When Ti$_2$O$_2$F$_3$ in Cc, No. 9 is calculated with r²SCAN+U, the Pugh's ratio B/G is 2.00, the longitudinal elastic wave velocity (v$_l$) is 6.84 km/s, the transverse speed of sound is 3.74 km/s, the Debye sound velocity v$_D$ is 4.18 km/s, the Debye temperature θ$_D$ is 551 K and the minimum lattice thermal conductivity κ$_{min}$ is 1.6 W/mK.